Simulation summary

Q: What does PBEsol give for monoclinic Cu7Rh3 [C2/m, #12]?
A: The density of states within about 0.2 eV of the Fermi energy is 0.951 states/eV per atom, the G_H is 60.18 GPa, the modulus of elasticity (Hill average) is 164.1 GPa, the Poisson's ratio (Hill) is 0.364, the polycrystalline longitudinal sound velocity is 5.212 km s⁻¹ and the shear sound speed (polycrystalline) is 2.413 km s⁻¹.

Task: estimate the HSE06 result for the hexagonal Hf3O(11-20) surface [P6322, #182] (5.5 Å thin film).
Answer: density of states within about 0.2 eV of the Fermi energy 0.601 states/eV per atom

Task: estimate the LDA result for the hexagonal Rh3Ru(0001) surface [P63/mmc, #194] (8.6 Å thin film).
Answer: density of states within about 0.2 eV of the Fermi energy 1.518 states/eV per atom

Task: estimate the r2SCAN result for the monoclinic Sn6Cu2Au3Co(100) surface [C2/m, #12] (13.0 Å thin film).
Answer: density of states within about 0.2 eV of the Fermi energy 0.479 states/eV per atom

Task: estimate the HSE06 result for the tetragonal Ag3Y2Ba(110) surface [P4/mmm, #123] (10.5 Å thin film).
Answer: density of states within about 0.2 eV of the Fermi energy 0.667 states/eV per atom

Task: estimate the BEEF-vdW result for the rhombohedral BiSnNi(11-20) surface [R-3m, #166] (8.5 Å thin film) (remark: doubtful).
Answer: density of states within about 0.2 eV of the Fermi energy 0.494 states/eV per atom

Task: estimate the r2SCAN result for the rhombohedral Al4Cu2Fe(0001) surface [R-3m, #166] (13.2 Å thin film).
Answer: density of states within about 0.2 eV of the Fermi energy 0.351 states/eV per atom, electron spin polarization in an energy window around E_F 29.32 % and maximum local spin moment 1.297 μB

Q: What does r2SCAN give for the cubic GaFeRuHf(110) surface [F-43m, #216] (8.6 Å thin film)?
A: The density of states within about 0.2 eV of the Fermi energy is 0.592 states/eV per atom, the electron spin polarization in an energy window around E_F is -42.12 % and the maximum local spin moment is 2.805 μB.